| Crystal | Symmetry | Case | Theory | Remark | Result |
|---|---|---|---|---|---|
| Ni7MoO16 | P-1 | - | r²SCAN | the magnetic order is undecided | site magnetic moment (max.) 0.82 μB; saturation magnetization 0.09 T; absolute value of the spin polarization at E<sub>F</sub> 99 %; energy change from FM to the most stable non-FM ordering 0.0 meV per magnetic atom |
| Ra3Se2O9 | P63/mmc | - | HSE06 | - | calculated energy band gap 3.9 eV |
| Al<sub>8</sub>Ge | I4/mmm | interstitial oxygen atom (O<sub>i</sub>) | r²SCAN | - | ΔV<sub>rel</sub>(O_i) 10.4 Å³; net cell magnetic moment change ΔM for one added O atom 0.00 μB |
| In<sub>3</sub>AsSe<sub>3</sub> | R3m | - | r²SCAN+rVV10 | - | ΔH<sub>f</sub> -0.6 eV per atom |
| (001) CaMnC surface | P4/nmm | - | r²SCAN | - | r2SCAN-calculated hydrogen adsorption energy ΔE_H -0.68 eV; r2SCAN-calculated nitrogen adsorption energy ΔE_N -1.89 eV; E<sub>ads</sub>(H) − E<sub>ads</sub>(N) (r2SCAN) 1.21 eV |
| YSc15In16S48 | P1 | - | HSE06+D3 | - | mean atomic volume 22 Å³/atom |
| (10-11) Hg<sub>2</sub>In<sub>2</sub>S surface | R-3m | - | r²SCAN+rVV10 | - | E<sub>surf</sub> 0.5 J/m² |
| (001) stannite-type Cu<sub>2</sub>CdSnTe<sub>4</sub> surface | - | - | r²SCAN | - | r2SCAN molecular adsorption energy of H<sub>2</sub>O -0.36 eV |